Computed values

α-cristobalite SiO2(101) with a single-silanol density of 4.9 nm⁻², reaction O-B(OMe)2* + H2O → O-B(OH)(OMe)* + MeOH (co-reactant's ligand exchange; following O-H* + B(OMe)3 → O-B(OMe)2* + MeOH; the grafted B is bonded to one O of the surface), lateral cell size 1.63 nm² / rev-vdW-DF2//r²SCAN+rVV10 (remark: r2SCAN+rVV10 missed its lab check on barriers; a higher saddle may lie on the way) / activation energy E_a measured from the adsorbed state: 0.77 eV / relative energy of the TS (separated reactants = 0): 0.06 eV / reverse barrier height measured from the adsorbed product state: 0.47 eV / overall E_a (max. rise from any state to a later state, incl. desorption): 1.06 eV
H-terminated Si0.5Ge0.5(100)-(2×1) with one H per dimer atom, reaction Si-H* + ZrCp(NMe2)3 → Si-Zr(C5H5)(NMe2)2* + HNMe2 (ligand exchange on a hydrogen-ended surface), lateral cell area of 1.22 nm² / rev-vdW-DF2//r²SCAN+rVV10 (remark: not checked against measurements; a lower path may exist; one random arrangement of the alloy) / E_a from the adsorbed state: 0.51 eV / saddle-point energy relative to the separated reactants: -0.11 eV / reverse reaction barrier relative to the adsorbed product state: 0.50 eV / effective energy barrier including the desorption step (largest climb from any state to any later state): 0.51 eV
hydroxylated β-Ga2O3(010) with a terminal-OH coverage of 5.8 per nm² and a bridging-OH coverage of 5.8 per nm², reaction O-H* + SnI4 → O-SnI3* + HI (first ligand exchange), lateral cell area of 1.37 nm² / RPBE//r²SCAN+rVV10 (remark: r2SCAN+rVV10 missed its lab check on barriers; a higher saddle may lie on the way) / forward activation energy, maximum minimum-to-transition-state rise: 0.93 eV / reverse barrier (largest rise from a minimum to a saddle): 0.19 eV
hydrogen-passivated (2×1) reconstruction of the silicon (001) surface, outside the reaction site, reaction GeH3CH3(g) → GeH2CH3* + H* (dissociative adsorption) at neighbouring atoms of two dimers in one row (bare Si and bare Si), lateral cell area of 2.36 nm² / r²SCAN+rVV10 (remark: this method missed its lab check on barriers) / E_a from the adsorbed state: 0.07 eV / saddle-point energy relative to the separated reactants: -0.28 eV / E_a,rev: 2.35 eV
otherwise H-covered Ge(001)-2×1, reaction AsH2* + H* → AsH* + H2(g) (elimination from an adsorbed fragment; the group's H leaves with the other site's H) at the two atoms of one dimer (Ge-AsH2 and Ge-H), 2.56 nm² cell / HSE06-D3(BJ)//r²SCAN+rVV10 (remark: not checked against measurements) / forward activation energy: 1.80 eV / effective energy barrier including the desorption step (largest climb from any state to any later state): 1.80 eV
bare (110)-oriented In0.5Ga0.5As substrate, etch step (*As)(*Br)GaBr2 → the surface without it + GaBr3(g) (GaBr3 leaving; once the site has reacted with 3 Br2), 1.46 nm² slab model / rev-vdW-DF2//r²SCAN+rVV10 (remark: not checked against measurements; no saddle was found; the alloy is an ordered stand-in) / reaction barrier height: 0.98 eV / overall E_a (max. rise from any state to a later one, incl. desorption): 0.98 eV
β-Si3N4(0001) with F and NH coverages of 6.0 and 6.0 nm⁻², respectively, ligand transfer F* + AlCl2(CH3) → Cl* + AlFCl(CH3), which hands Cl to a top Si atom (originally bonded to 3 N and 1 F), A = 1.50 nm² per surface cell / ωB97M-V//r²SCAN+rVV10 (remark: r2SCAN+rVV10 missed its lab check on barriers; a higher saddle may lie on the way; a lower path may exist) / E_a from the adsorbed state: 1.54 eV / transition-state energy vs. reactants at infinite separation: 0.58 eV / activation energy of the reverse reaction, measured from the adsorbed products: 1.20 eV
clean Cu(111), reaction Cu(acac)2 → Cu(acac)* + acac* (dissociative adsorption), lateral cell area of 0.88 nm² / r²SCAN+rVV10 (remark: this method missed its lab check on barriers; crowded by its periodic images) / E_a from the adsorbed state: 0.19 eV / saddle-point energy relative to the separated reactants: -1.72 eV / E_a,rev: 0.57 eV / maximum uphill energy along the reaction pathway, from any state to any later one: 0.19 eV
clean (0001) surface of AlN with aluminum adatoms in a 2×2 pattern, reaction Zn(C2H5)2(g) → ZnC2H5* + C2H5* (dissociative adsorption; ZnC2H5 goes to the Al adatom and C2H5 to the Al rest atom) at an adatom and the nearest rest atom (bare Al and bare Al), lateral cell size 1.00 nm² / r²SCAN+rVV10 (remark: this method missed its lab check on barriers; no saddle was found; the barrier from the intact adsorbed state is unknown) / activation barrier from the start of the path: 0.00 eV
otherwise clean GaSb(110), reaction H* + H* → H2(g) (recombinative desorption) at two bonded surface atoms (Ga-H and Sb-H), 1.58 nm² cell / RPBE//r²SCAN+rVV10 (remark: r2SCAN+rVV10 missed its lab check on barriers) / forward activation energy: 1.05 eV / reverse reaction barrier relative to the adsorbed product state: 1.31 eV
clean (10-10) face of GaN, reaction NH2N(CH3)2(g) → NH2* + N(CH3)2* (dissociative adsorption; NH2 goes to the N atom and N(CH3)2 to the Ga atom) at two top atoms that face each other across a trough (bare Ga and bare N), lateral cell area of 1.32 nm² / rev-vdW-DF2//r²SCAN+rVV10 (remark: r2SCAN+rVV10 missed its lab check on barriers) / E_a from the adsorbed state: 2.38 eV / saddle-point energy relative to the separated reactants: 0.28 eV / E_a,rev: 1.58 eV
amorphous Ta2O5 surface with an OH density of 4.7 nm⁻², reaction O-H* + O-AlMe2* → (O)2AlMe* + CH4 (later ligand exchange; following O-H* + AlMe3 → O-AlMe2* + CH4; the grafted Al is bonded to one O and one OH of the surface), lateral cell area of 1.27 nm² / ωB97M-V//r²SCAN+rVV10 (remark: r2SCAN+rVV10 missed its lab check on barriers; one patch of a glass that a learned potential made) / forward activation energy: 1.17 eV / reverse reaction barrier relative to the adsorbed product state: 1.44 eV
β-phase ZrF4(-111), ligand transfer F* + Ga(CH3)3 → CH3* + GaF(CH3)2, which hands CH3 to a top Zr atom (originally bonded to 6 F), A = 1.80 nm² per surface cell / rev-vdW-DF2//r²SCAN+rVV10 (remark: r2SCAN+rVV10 missed its lab check on barriers; a higher saddle may lie on the way; a lower path may exist) / E_a from the adsorbed state: 0.53 eV / transition-state energy vs. reactants at infinite separation: 0.06 eV / activation energy of the reverse reaction, measured from the adsorbed products: 0.37 eV
otherwise H-covered 4H-SiC(0001) with bilayer steps, reaction SiH3* + H* → SiH2* + H2(g) (elimination from an adsorbed fragment; the group's H leaves with the other site's H) at an atom of a step's edge and a top atom bonded to it (C-SiH3 and Si-H), 2.62 nm² cell / rev-vdW-DF2//r²SCAN+rVV10 (remark: not checked against measurements) / activation energy from the start of the reaction path: 3.01 eV / reverse reaction barrier relative to the adsorbed product state: 1.28 eV
bare (-111) surface of monoclinic HfO2, etch step *HfBr + HBr(g) → *HfBr-Br + H (on 1 O), where Br is shared with Hf (HBr splitting its H-Br bond; once the site has reacted with 1 HBr), A = 1.31 nm² per surface cell / rev-vdW-DF2//r²SCAN+rVV10 (remark: not checked against measurements; the saddle may be that of another motion) / E_a (relative to an intermediate): 0.37 eV / transition-state energy vs. reactants at infinite separation: -0.33 eV
non-crystalline Hf2Si2O5N2, reaction Si-O + HBr → Si-Br + H-O of one molecule with one Si-O bond, at one 1.6 Å bond picked for a low transition state and for a low product, with the attacked Si bonded to 3 O and 1 N, and the leaving O to 1 Si and 1 Hf at an angle of 137° to the bond / PBE0-D3(BJ) on r²SCAN+rVV10 geometries (remark: barely checked against measurements; a learned potential made the glass; other bonds change too; probably about 0.2 eV too low, to judge by coupled cluster on molecules; the search is unsure in glasses with a metal; the highest of 2 saddles; includes the molecule's move from another atom, where it may react more easily; the attacked bond doesn't fully break) / activation energy relative to the molecule's lowest-energy state next to the bond: 0.38 eV